Calculated properties

Formula; Space group; Theory; Computed band gap [eV]
In5NAs4; Imm2; HSE06; 0.00